First-principles data

HSE06 gives Y<sub>6</sub>Sb<sub>3</sub>Te<sub>2</sub>Se (C2/m, #12) an average volume per atom of 28 Å³/atom.